formula; space group; case; theory; remark; result
sapphire (aluminium oxide); -; Ni_i, net magnetization 1 μB (q = +1), 0 μB (q = 0); r²SCAN; such energies were too low in their lab check; "vertical photoionization energy (electron release from charge 0) 4.37 eV; vertical emission energy if radiative (hole capture at charge 0) 2.78 eV; vertical photoionization energy (hole release from charge +1) 7.11 eV"
rutile (titanium(IV) oxide); -; Re_Ti, spin-polarized, total moment 1 μB at charge state +2 and 2 μB at charge state +1, not the lowest-energy structure but a metastable one at charge state +1; r²SCAN; "depends on the cell's size; such energies were too low in their lab check"; vertical photoionization energy (electron release from charge +1) 1.26 eV
monoclinic zirconium oxide; -; Zn_Zr, net magnetization 2 μB (q = +2), 1 μB (q = +1); HSE06; "the same atoms are lower as another defect; one charge is never the lowest (negative U); the host also self-traps holes; such energies were too low in their lab check"; vertical photoionization energy (hole release from charge +2) 2.03 eV
rutile germanium oxide; P42/mnm; N_O, spin-polarized, total moment 0 μB at charge state +5 and 1 μB at charge state +4, not the lowest-energy structure but a metastable one at charge state +4; DD-r2SCAN; "it has rearranged away from the named sites; the same atoms are lower as another defect; an unsure charge correction; such values missed their lab check"; "vertical photoionization energy (electron release from charge +4) 3.51 eV; vertical emission energy if radiative (hole capture at charge +4) 1.49 eV"